DFT results

polar o-phase (Pca21) HfO2 (011) film with 8 layers of metal ions and vacuum on both sides, polar axis c, 1×2 cell, with 3 × (F⁻ added on the positive face and O replaced by F on the negative face) per 74 Å² cell
functional: LDA on r2SCAN+rVV10 geometries
remark: not checked against measurements; it may have no barrier to the lower form; only metastable
vacuum level offset ΔE_vac (positive polar face minus negative polar face): 0.53 eV

a free-standing (101) film of 8 cation layers cut from polar orthorhombic (Pca21) Hf0.5Zr0.5O2, polar axis c, Hf and Zr in alternate planes, in-plane lattice relaxed, with areas as cut, with 1 × (OH⁻ added on the positive face and H⁺ added on the negative face) per 37 Å² cell
functional: LDA on r2SCAN+rVV10 geometries
remark: not checked against measurements; sensitive to the arrangement of H
vacuum level offset ΔE_vac (positive polar face minus negative polar face): -0.10 eV

polar o-phase (Pca21) ZrO2 (111) film with 8 layers of metal ions and vacuum on both sides, polar axis c, with 4 H2O taken up on each face and 1 × (H⁺ taken off on the positive face and H⁺ added on the negative face) per 46 Å² cell
functional: r2SCAN on r2SCAN+rVV10 geometries
remark: not checked against measurements; some molecules are loosely bound and turn easily; sensitive to the arrangement of H
vacuum level offset ΔE_vac (positive polar face minus negative polar face): 0.96 eV